| Formula | Symmetry | Case | Theory | Remark | Result |
|---|---|---|---|---|---|
| cleavage of adsorbed SiN(C(CH3)(NCH3))(CH3) into surface-bound N,N'-dimethylacetamidinate and Si* on the (0001) face of ruthenium | - | Me-amd: N,N'-dimethylacetamidinate | harmonic transition-state theory on RPBE//rev-vdW-DF2 | - | lg(k_fwd/s⁻¹) at 200 °C 12.9; lg(k_fwd/s⁻¹) at 300 °C 13.1; lg(k_fwd/s⁻¹) at 400 °C 13.1; log10 of the reverse reaction rate per site in s⁻¹ at unit coverages and 300 °C 8.6 |
| the aqueous cleavage of the Sc-O bond of ScF2(H2O)-OSc(OH)2(H2O) (a cluster model of Sc2O3) by HF with H3O⁺ | - | 3 further explicit waters, etchant at 1 mol/L, its parts already together, a path on which the metal first binds the new group | LC-ωPBE-D3(BJ)/SMD//B3LYP-D4 | this method missed its lab check; the metal has fewer neighbors than in many solids, so may react far more easily than its film; the metal may hold too few waters; ωB97M-V's barriers on metals are below measured ones; forms with a further bridge, which can be much lower, were left out | Gibbs free energy barrier at 25 °C (largest rise from the reactants or any preceding minimum) 43.7 kJ/mol; log10 k (Eyring, per bond, k in s⁻¹, 25 °C, 1 M preassociated etchant) 5.1 |
| splitting of surface-bound AlH3(N(CH3)3) into surface-bound AlH3 and N(CH3)3 fragments on the (110) face of molybdenum | - | - | RPBE//rev-vdW-DF2 | this method puts whole depositions too far uphill | reaction energy for separately adsorbed reactants and products 0.84 eV |
| gas-phase dissociative electron attachment e⁻ + ZrCl3(NHtBu) → ZrCl2(NHtBu)⁻ + Cl | - | - | ωB97M-V//ωB97X-D3(BJ) | not checked against measurements | reaction threshold energy from thermochemistry at 0 K 4.16 eV |
| reaction cyclo[CH(SiH2)CHCHCHCH]* → cyclo[CH(SiH)CHCHCHCH]* + H* on Si-terminated TiSi(210) (axes b < c < a) | - | - | rev-vdW-DF2 | not checked against measurements | reaction energy for separately adsorbed reactants and products 0.05 eV |
| amorphous In-Ga oxide (In:Ga = 2:1) | - | Ga atom (bonded to 4 O; 2.63 Å from the defect) at interstitial H (charge -1; as H on metal; nearest metals Ga at 1.5 Å, Ga at 2.6 Å, Ga at 2.9 Å, In at 2.9 Å and In at 3.3 Å) | LAK on r2SCAN geometries | such values missed their lab check; a learned potential made the glass; usually not the lowest form at this charge; includes a lasting rearrangement of the glass | ⁷¹Ga quadrupole coupling constant (C_Q) 13.3 MHz |
| C | Fd-3m | Y on C's site, neutral, 1 unpaired electron, 1e20 defects/cm³ | PBEsol (partly with r2SCAN force constants) + T-matrix and Boltzmann transport | the same calculation in r2SCAN missed its lab check; leaves out scattering by the defect's spin or reorientation; from a small supercell, whose images affect the defect strongly; rough, as an atom is too loosely held to be harmonic; rough, as its distortion may be an artifact of one k-point | mean phonon-defect scattering rate τ⁻¹ at 4 THz from the force-constant perturbation VK alone 32 ns⁻¹; mean phonon-defect scattering rate τ⁻¹ at 6 THz from the force-constant perturbation VK alone 71 ns⁻¹; mean phonon-defect scattering rate τ⁻¹ at 8 THz from the force-constant perturbation VK alone 97 ns⁻¹; mean phonon-defect scattering rate τ⁻¹ at 12 THz from the force-constant perturbation VK alone 160 ns⁻¹; mean phonon-defect scattering rate τ⁻¹ at 16 THz from the force-constant perturbation VK alone 180 ns⁻¹; mean phonon-defect scattering rate τ⁻¹ at 24 THz from the force-constant perturbation VK alone 140 ns⁻¹ |
| rhombohedral GaInO4Zn | R3m, #160 | H in an interstitial position (H_i), ordered model, q = +1, n_def = 1×10²⁰ cm⁻³, T = 300 K, BTE-RTA without phonon-carrier scattering | HSE06 (partly with r2SCAN force constants) + T-matrix and Boltzmann transport | the same calculation in r2SCAN missed its lab check on dopants that give free carriers; the defect's scattering is probably a little low; the real, disordered material conducts heat much less well; rough, as an atom is too loosely held to be harmonic | 50% accumulation frequency of the lattice thermal conductivity 1.4 THz; MFP at the 50% point of the phonon thermal conductivity accumulation function 230 nm |
| clean (100) surface of TiN | - | surface Ti atom (bonded to 5 N, and to N of the adsorbate; 0.1 Å below the adsorbate-free surface's top heavy atom) beside intact adsorbed Hf(NMe2)4, at a coverage of 0.86/nm² | r2SCAN ΔSCF on r2SCAN+rVV10 geometries | its lab check passed, but had no case like this | Ti 2p3/2 core-level shift with respect to the substrate line -0.10 eV; initial-state term of ΔEB(Ti 2p3/2) relative to the substrate line -0.13 eV; final-state term of ΔEB(Ti 2p3/2) relative to the substrate peak 0.03 eV |
| alpha-quartz O2Si | - | H-F pair (H_i–F_O), charge 0, C1 symmetry, local vibrational mode: the 4th highest of 4, a bend or wag of H across its bond to Si, in a phonon gap | DFT-r2SCAN | its lab check passed, but had no case like this | wave number within the harmonic approximation 922 cm^-1; wavenumber ν̃ in the harmonic approximation (Si-30 replacing one Si-28 atom 1.44 Å away from the defect's H) 919 cm^-1 |
| the aqueous oxidation of the Si-Si bond of SiH2(OH)-SiH2BH3⁻ (a cluster model of boron-doped silicon) by peracetic acid | - | 3 further explicit waters, etchant at 1 mol/L, multistep oxidation | PBE0-D3(BJ)/SMD//B3LYP-D4 | this method missed its lab check | ΔG of the reactant complex vs. separated reactants (25 °C) 17.3 kJ/mol; relative Gibbs energy of TS1 (Si-O formation, 25 °C, separated reactants taken as zero) 89.9 kJ/mol; Gibbs free energy change for forming the intermediate adduct from the separated reactants at 25 °C 44.2 kJ/mol; Gibbs energy of the second transition state relative to the separated reactants (2 Si-O bonds form, Si-Si breaks and O-O breaks, 25 °C) 80.6 kJ/mol; ΔG of the product complex vs. separated reactants (25 °C) -495.7 kJ/mol |
| TiSi2 | Fddd | Ir on Ti's site, with a the shortest axis and c the longest | LAK + defect scattering theory | not checked against measurements | Tr(Δρ0)/(3c) (c → 0) 29.9 μΩ cm per at.% |
| HfRh3 | Pm-3m | averaged over orientations, single crystal with fully diffuse surfaces | r2SCAN + a Boltzmann size-effect model | not checked against measurements; its bulk resistivity comes from a calculation that missed its lab check | thin-film resistivity at 295 K and 5 nm thickness 18.9 micro-ohm cm; thin-film resistivity at 295 K and 10 nm thickness 15.1 micro-ohm cm; thin-film resistivity at 295 K and 20 nm thickness 13.0 micro-ohm cm; thin-film resistivity at 295 K and 50 nm thickness 11.8 micro-ohm cm |
| amorphous indium gallium zinc oxide with an atomic ratio of In:Ga:Zn = 1:3:6 | - | O atom (neighbours Ga at 1.83 Å (which has 4 O), Zn at 2.05 Å (4 O), Zn at 2.20 Å (4 O), In at 2.24 Å (5 O); 3.28 Å from the defect) at an O vacancy (charge +2; the missing O was bonded to 1 Ga and 3 Zn; nearest metals Zn at 2.1 Å, Zn at 2.4 Å, Ga at 2.5 Å, Ga at 2.9 Å and Zn at 3.2 Å) | HSE06 on r2SCAN geometries | such values missed their lab check; a learned potential made the glass; the structure isn't a minimum in HSE06; includes a lasting rearrangement of the glass | ¹⁷O quadrupolar coupling constant C_Q -2.66 MHz; EFG tensor asymmetry 0.73 |
| the aqueous equilibrium [Ce(H2O)8]³⁺ + HPO4²⁻ ⇌ [Ce(HPO4)(H2O)8]⁺ | - | ligand, in any protonation state: phosphate | r2SCAN-D4/SMD//B3LYP-D4 with 12 explicit outer waters | the same calculation in ωB97M-V/SMD missed its lab check; the method's mean absolute error on like measurements is 1.9 log units; Ce's f orbital was held fixed, which can move it by several kJ/mol | log10 of the association constant at 25 °C 5.9 |
| 1T-HfS2 | P-3m1, #164 | W in an interstitial position (W_i) | DFT-HSE06 | a lower state may be missing; spin-orbit coupling matters here, and is left out; a less sure level; less sure for a partly filled d or f shell; this method missed its lab check | (3+/2+) charge transition level above the VBM 0.89 eV; (3+/2+) charge transition level below the CBM 0.95 eV |
| gaseous ICl3 | - | name: iodine trichloride | B2GP-PLYP-D3(BJ)//ωB97X-D3(BJ) | not checked against measurements | ionization energy without geometry relaxation 10.17 eV; ionization energy (adiabatic, cation rearranged) 9.53 eV; vertical EA 2.47 eV; adiabatic electron affinity 3.77 eV; anion VDE 4.46 eV |
| vapor-phase ligand metathesis of WOCl4 with Zn(C2H5)2 giving WO(C2H5)Cl3 and Zn(C2H5)Cl | - | - | ωB97X-D3(BJ) | - | d(W-Cl) for the reacting bond of reactant 1 2.28 Å; Mayer bond order (MBO) of the reactive W–Cl bond in the first reactant 1.10; Hirshfeld stockholder charge of the first reactant's tungsten atom 0.69 e; Zn–C interatomic distance for the bond undergoing reaction in the second reactant 1.96 Å; Mayer bond order of the second reactant's reacting zinc–carbon bond 0.97; q_Hirshfeld(Zn) in reactant 2 0.48 e |
| gas-phase reaction Ru(cymene)(chd) → Ru(cymene) + chd | - | chd: 1,3-cyclohexadiene, cymene: p-cymene | RPBE//PBE0-D3(BJ) | not checked against measurements | molar enthalpy of reaction at 298 K 293.7 kJ/mol |
| Y-substituted rutile TiO2 (8-f.u. supercell, 2 Y_Ti, 1 oxygen vacancy) | - | most stable configuration found, (110)-oriented film, -2% in-plane biaxial strain, P1 symmetry | r2SCAN+rVV10 | not checked against measurements; for one orientation of the dopants | effective number of nearest neighbors around Y 5.7; greatest distance of any Y atom from its ideal site 0.31 Å; greatest distance of any O atom from its ideal site 0.39 Å |
| antiferrodistortive O3SrTi | - | Al incorporated on the Ti sublattice (Al_Ti), charge 0, spin 1/2, about C1 symmetry, nucleus: O with 1 Al at 1.90 Å, 1 Ti at 1.96 Å and 4 Sr at 2.75 to 2.78 Å, 2.61 Å from the atom with the most spin | DFT-HSE06 | this charge is never the stable one; some of the distortion may be the host's own | ¹⁷O hyperfine coupling (Axx + Ayy + Azz)/3 -14.0 MHz; oxygen-17 anisotropic hyperfine constant b, defined by A∥ = a + 2b -16.4 MHz; integrated spin magnetization in the atom's Voronoi volume 0.096 electrons; local s-channel spin population (PAW-sphere projection) 0.003 electrons; local p-channel spin population (PAW-sphere projection) 0.086 electrons |
| tetragonal Al3Ta | I4/mmm, #139 | randomly distributed Ta_Al substitutional defects, D0₂₂ structure, 6.2 defects per 100 lattice sites, i.e. 8% of the Al sublattice | DFT-PBEsol | - | typical dNN(Ta–Ta) 2.84 Å; typical separation of Ta from its nearest Al neighbour 2.72 Å; typical dNN(Al–Al) 2.72 Å |
| hexagonal Si2Ta | P6_222, #180 | off-center B on the Ta site | RPBE | not checked against measurements | ΔEf relative to the most stable B site (Ta-rich limit set by E_f = 0 for a native defect) 5.22 eV; ΔEf relative to the most stable B site (Si-rich limit set by E_f = 0 for a native defect) 0.16 eV; formation energy relative to the most stable B site, at the midpoint of the chemical potential range 2.40 eV |
| In-Zn-O in the amorphous phase (In:Zn at. ratio 2:1) | - | H atom (of a hydroxyl; nearest O at 0.980 and 1.85 Å; its O has Zn at 2.06 Å (which has 4 O), In at 2.23 Å (6 O), In at 2.31 Å (6 O)) at interstitial H (charge +1; as a hydroxyl; nearest metals In at 2.6 Å, Zn at 2.6 Å, In at 2.7 Å, In at 3.1 Å and In at 3.2 Å) | DFT-r2SCAN | such values missed their lab check, which had only other elements; a learned potential made the glass; includes a lasting rearrangement of the glass | ²H C_Q 0.249 MHz; EFG tensor asymmetry 0.01 |
| amorphous indium gallium zinc oxide with an atomic ratio of In:Ga:Zn = 5:1:6 | - | O atom (neighbours Zn at 1.97 Å (which has 3 O), In at 2.12 Å (5 O), Zn at 2.14 Å (5 O), Zn at 2.14 Å (4 O); 2.59 Å from the defect) at interstitial H (charge 0; as H on metal; nearest metals Zn at 1.7 Å, Zn at 1.7 Å, In at 3.0 Å, Ga at 3.3 Å and Zn at 3.7 Å) | DFT-r2SCAN | a learned potential made the glass; the structure isn't a minimum in HSE06; this form is never the stable one in HSE06 | isotropic component of the ¹⁷O hyperfine tensor -32.8 MHz; smallest-magnitude principal value of the ¹⁷O hyperfine tensor -8.5 MHz; intermediate-magnitude ¹⁷O A-tensor principal component -9.1 MHz; ¹⁷O hyperfine principal value (largest in magnitude) -80.9 MHz |
| interstitial O at the coincidence interface of C54 TiSi2(001) with bcc Ta(110) | - | interfacial solute concentration 1 atom per 1.18 nm², surface meshes matched 6:15, azimuthal rotation 10.7°, epitaxial strains in Ta of 1.6% and 0.2%, Miller indices for a < b < c | DFT-r2SCAN | this method missed its lab check; an idealized interface, with no sites tried inside the Ta; the conductor would break within itself first | Rice-Wang change in work of separation per solute atom, solute on the Ta fracture surface (negative if embrittling) -1.50 eV; change in work of separation per unit area (solute on the Ta fracture surface) -0.20 J/m2 |
| surface decomposition of SiCl3F* to SiCl2F* + Cl* on the Si termination of CoSi2(111) | - | - | harmonic transition-state theory on RPBE//rev-vdW-DF2 | the reactant is unbound in this method, so this means little | lg(k_fwd/s⁻¹) at 200 °C -1.9; lg(k_fwd/s⁻¹) at 300 °C 0.6; lg(k_fwd/s⁻¹) at 400 °C 2.3 |
| reaction Ni(CH2CHCH2)2(g) + H2(g) → Ni(s) + 2 CH3CHCH2(g) | - | - | RPBE//rev-vdW-DF2 | this method missed its lab check, putting depositions too far uphill | electronic contribution to the reaction energy -1.68 eV; Gibbs free energy of reaction at 200 °C and 1 bar partial pressure of each gas -1.75 eV; Gibbs free energy of reaction at 300 °C and 1 bar partial pressure of each gas -1.80 eV; Gibbs free energy of reaction at 400 °C and 1 bar partial pressure of each gas -1.85 eV |
| bare Cu2O(111) | - | ordered monolayer of the carboxylic acid C5H10O2 (R-COOH → RCOO* + H*, R = butyl, H* on a surface anion), 3.23 molecules per nm², 1 per cell | r2SCAN+rVV10 on rev-vdW-DF2 geometries | not checked against measurements; a non-stoichiometric surface may be more stable; includes a rearrangement of the surface | SAM formation energy per molecule vs the unfunctionalized surface and gas-phase precursor (negative if exothermic) -1.93 eV |
| cubic CaF2 | - | Si incorporated on the F sublattice (Si_F) | DFT-r2SCAN | - | shortest Si–Ca bond length, q = -2 2.55 Å; silicon displacement from the lattice site in the -2 charge state 1.03 Å; shortest Si–Ca bond length, q = -3 2.63 Å; silicon displacement from the lattice site in the -3 charge state 1.05 Å |
| α-Al2O3 | - | Zr incorporated on the Al sublattice (Zr_Al), charge 0, spin 1/2, about C1 symmetry, nucleus: Zr with 6 O at 1.99 to 2.19 Å, part of the defect and with the most spin | DFT-HSE06 | - | integrated spin magnetization in the atom's Voronoi volume 0.701 electrons; local s-channel spin population (PAW-sphere projection) 0.060 electrons; local p-channel spin population (PAW-sphere projection) -0.001 electrons; d contribution to the site's PAW-sphere spin magnetisation 0.556 electrons; f-projected spin magnetization within the atom's PAW sphere 0.001 electrons |
| vapor-phase oxidative addition (OA) step IrCl(CO)3 + Si2H6 → Ir(SiH3)2Cl(CO)3 | - | - | ωB97X-D3(BJ) | - | Hirshfeld stockholder charge of the first reactant's iridium atom 0.00 e; length of the reacting Si–Si bond in the second reactant 2.33 Å; Mayer bond order of the reacting Si–Si bond in the second reactant 0.95; q_Hirshfeld(Si) at the reaction site in reactant 2 0.2 e |